Ba2SrGa2 [P-3m1] | GGA-PBEsol | bulk elastic modulus: 19 GPa
Ag4Al [C2/m] | GGA-PBEsol | bulk elastic modulus: 119 GPa
Hf2Zr3NbN6 [P-62m] | GGA-PBEsol | bulk elastic modulus: 280 GPa
BaSr2In3Sn3H3 [R3] | PBE0+SOC | bulk elastic modulus: 38 GPa
Mg2HgZn2S5 [R3m] | GGA-PBEsol | bulk elastic modulus: 64 GPa
Ag2CuAsSe4 [I-4] | SevenNet-0 (machine-learned potential) | bulk elastic modulus: 46 GPa
Ti3Al3Si2C4 [P-3m1] | PET-OMat-S (machine-learned potential) | bulk elastic modulus: 150 GPa
WO2 [Fm-3m] | GGA-PBEsol | bulk elastic modulus: 328 GPa
CaZr2Ru2 [I4/mmm] | GGA-PBEsol | bulk elastic modulus: 110 GPa
Al4C2SSe [I-4] | GGA-PBEsol | bulk elastic modulus: 111 GPa
Ba2SrCu3O6 [C2/m] | GGA-PBEsol | bulk elastic modulus: 114 GPa
Sr2CuIrIn4 [Amm2] | GGA-PBEsol | bulk elastic modulus: 56 GPa